Calculated properties

Calculations on a neutral chromium vacancy (V_Cr) in tetragonal CrRu2Co (#123) (simulation box of 32 atoms) with DFT-PBEsol (remark: doubtful) yield a total spin moment ms of the cell of 0.000 Bohr magnetons.
Calculations on monoclinic Ni4Au2Ag3 (#12) with HISS yield a magnetic moment per atom of 0.44 μ_B/atom.
With DFT-HSE06, we obtain for a platinum atom occupying a rhodium lattice site (Pt_Rh) (next to 1 As, 2 Rh and 5 Sn) in monoclinic Rh4Sn3As (#6) (1 in every 16 substituted) a ΔE_sub of -0.16 eV.
Calculations on monoclinic Pd5Cd (#12) with DFT-r2SCAN yield a Debye temperature ΘD from the average sound velocity of 272.7 K.
With DFT-r2SCAN, we obtain for neutral interstitial barium (Ba_i) in tetragonal BaMg4Ge3 (#123) (simulation box of 32 atoms) a maximum change in position of a host atom of 0.241 Å.
Calculations on a titanium atom occupying a vanadium lattice site (Ti_V) (site 1 of 2) in tetragonal ordered Ta1.5Nb0.5VC3 (#99) (1 in every 8 substituted) with MACE-MPA-0 (machine-learned potential) yield a ΔE_sub of -1.66 eV.
With DFT-r2SCAN, we obtain for an aluminum atom occupying an arsenic lattice site (Al_As) (site 2 of 3) in tetragonal La2Co3CuAs4 (#115) (doped with 25% aluminum) a density of states N(E) averaged over approximately EF ± 0.4 eV of 0.571 states/eV per atom, a spin polarisation of the electronic states near the Fermi level of -10.91 %, a total spin moment ms of the cell of 1.401 Bohr magnetons and a maximum local spin moment of 1.674 Bohr magnetons.
With OFR2, we obtain for monoclinic Ca3Au9Sn2 (#12) a density of states N(E) averaged over approximately EF ± 0.4 eV of 0.367 states/eV per atom.
Calculations on a nitrogen atom occupying a carbon lattice site (N_C) in tetragonal tantalum monocarbide (#139) (-1.6% biaxial strain in the (001) plane, 1/16 doping) with PET-OMAD-S (machine-learned potential) yield a ΔE_sub of -1.22 eV.
With MACE-MPA-0 (machine-learned potential), we obtain for triclinic ordered Zn0.5Hg0.5GePAs (#1) a formation energy per atom of -0.07 eV per atom.
With DFT-r2SCAN, we obtain for a neutral tellurium vacancy (V_Te) in monoclinic Rb2TeSe2 (#9) (simulation box of 30 atoms) a theoretical largest energy gap near the Fermi level of 0.797 eV and a theoretical gap between the highest occupied and lowest unoccupied levels of 0.275 eV.
With PET-OMat-S (machine-learned potential), we obtain for a (010)-oriented orthorhombic ordered Mg0.5Cd0.5S surface (#59) (film thickness 10.6 Å) a surface energy of 0.31 J/m2.
With r2SCAN+D3(BJ)-ATM, we obtain for a germanium atom occupying a bismuth lattice site (Ge_Bi) in orthorhombic K2AuBi (#63) (1 in every 8 substituted) a ΔE_sub of 1.09 eV.
Calculations on tetragonal K2HgSnTe4 (#121) with DFT-r2SCAN yield a formation energy per atom of -0.69 eV per atom.
Calculations on tetragonal HfPt7 (#139) with r2SCAN+SOC yield a density of states N(E) averaged over approximately EF ± 0.2 eV of 0.827 states/eV per atom.
With DFT-PBEsol, we obtain for monoclinic ordered Ta0.6Nb0.4W (#10) an incompressibility of 257 GPa.